DFT results

Task: estimate the r²SCAN on r²SCAN+rVV10 geometries result for a surface Ta atom (bonded to 10 Ta, and to 2 Si of the adsorbate; level with the adsorbate-free surface's top heavy atom) beside the adsorbed product of the step Si2H6 → SiH3* + SiH3* on clean Ta(110) surface (coverage 0.81 per nm²) (remark: the product may have lower forms).
Answer: ground-state Bader charge of Ta 0.27 e and q_Bader(Ta) with the core hole (hole charge included) -0.57 e